formula  space group  system  functional  remark  result
monoclinic SiP2O7  P21/c  (100) surface, ending in 2 O over O and O, from the bulk band edges  r2SCAN  -  ionization potential 9.4 eV
CoZr$_2$  I4/mcm  Co–Zr antisite pair, charge: 0  r2SCAN  -  energy to exchange two nearby atoms 2.21 eV
Sr$_2$V$_{0.467}$Co$_{0.533}$O$_4$  I4/mmm  random substitutional alloy  r2SCAN+U  One of its two starts of the spins gave no result, and may have been far lower, so its energies are only upper limits  mixing energy -61.9 meV/atom; interaction parameter -1.740 eV per shared site; net spin moment 0.30 μB/atom; density 5.23 g/cm³; volume above Vegard's law 0.8 %
Mo$_{10}$Ag$_6$O$_{33}$  P-1  S at the O position (S$_\text{O}$), 2i, frac. coords. 0.04 0.62 0.63, atomic μ fixed by the host's decomposition phases  r2SCAN with HSE06 band edges  further charges may be stable  formation energy with Fermi level at valence band top (charge +2) 3.03 eV; formation energy with Fermi level at valence band top (charge +1) 3.34 eV; formation energy with Fermi level at valence band top (charge 0) 4.15 eV